We ran ωB97M-V//ωB97X-D3(BJ) on gaseous WO2(OH)⁺ (cation of: hydroxodioxotungsten) and found that its spin multiplicity of the ground state is 1.